Calculated properties

RPBE gives thallium scandium sulfide (TlScS2) [P6_3/mmc] ((0001) in-plane biaxial strain of -1%) an energy relative to the unstrained cell of 1.600 meV/atom and a mean in-plane stress, positive in tension of -0.988 GPa.
SevenNet-0+D3(BJ) (machine-learned potential) gives indium gallium aluminum phosphide (In4GaAl2P7) [R3m] (under uniaxial strain of +3% in the [11-20] direction, other dimensions fixed) an energy relative to the unstrained cell of 7.052 meV/atom and a uniaxial stress, positive in tension of 3.223 GPa.
PET-OMat-S (machine-learned potential) gives Ti2WAl5 [Pmm2] (-2% biaxial strain in the (001) plane) an energy relative to the unstrained cell of 7.549 meV/atom and a mean in-plane stress, positive in tension of -4.098 GPa.
r2SCAN gives ordered InP0.4As0.6 [Imm2] ((010) in-plane biaxial strain of +0.75%) an energy relative to the unstrained cell of 1.143 meV/atom and a mean in-plane stress, positive in tension of 0.904 GPa.
PBE predicts that intermetallic VAu4 [I4/m] ((110) in-plane biaxial strain of -2.4%) (remark: doubtful) has an energy relative to the unstrained cell of 9.798 meV/atom.
SevenNet-0 (machine-learned potential) predicts that intermetallic FePt2Ni [P4/mmm] (uniaxial strain ∥ [001]: -2%) has an energy relative to the unstrained cell of 1.603 meV/atom and a uniaxial stress, positive in tension of -1.764 GPa.
PET-OMAD-S (machine-learned potential) gives Heusler TiFe2Sn [Fm-3m] (-0.5% biaxial strain in the (001) plane) an energy relative to the unstrained cell of 0.751 meV/atom and a mean in-plane stress, positive in tension of -1.791 GPa.
PBEsol gives ordered Mg0.5Zn0.5O [C2] (uniaxial strain ∥ [010]: +1.5%) an energy relative to the unstrained cell of 0.486 meV/atom and a uniaxial stress, positive in tension of 0.872 GPa.
PBE predicts that Pb2SbBr [P3m1] ((0001) in-plane biaxial strain of +0.75%) has an energy relative to the unstrained cell of 0.412 meV/atom and a mean in-plane stress, positive in tension of 0.236 GPa.
r2SCAN predicts that a sheet of MoSSe (+6% biaxial strain in its plane) has an energy relative to the unstrained cell of 96.44 meV/atom and a mean in-plane stress, positive in tension of 7.655 N/m.
PBEsol gives Li4TaBiNb2O12 [R3] (uniaxial strain ∥ [0001]: -3%) an energy relative to the unstrained cell of 6.056 meV/atom and a uniaxial stress, positive in tension of -5.922 GPa.
PET-OMat-S+D3(BJ) (machine-learned potential) gives cubic disodium sulfide ((001) in-plane biaxial strain of +1%) an energy relative to the unstrained cell of 0.858 meV/atom and a mean in-plane stress, positive in tension of 0.601 GPa.
PBEsol gives a 2D sheet of molybdenum(IV) selenide (+1.5% in-plane biaxial strain) an energy relative to the unstrained cell of 5.101 meV/atom and a mean in-plane stress, positive in tension of 1.888 N/m.
PBEsol predicts that Sr2ZrTiO6 [I4/m] (+1.5% biaxial strain in the (110) plane) has an energy relative to the unstrained cell of 6.209 meV/atom and a mean in-plane stress, positive in tension of 5.326 GPa.
PBE gives lead silicide (Pb3Si5) [Pmm2] ((001) in-plane biaxial strain of -1%) (remark: doubtful) an energy relative to the unstrained cell of 1.238 meV/atom.
GFN1-xTB (tight binding) predicts that Al8As7Sb [Pm] (+1% biaxial strain in the (001) plane) has an energy relative to the unstrained cell of 1.278 meV/atom and a mean in-plane stress, positive in tension of 0.912 GPa.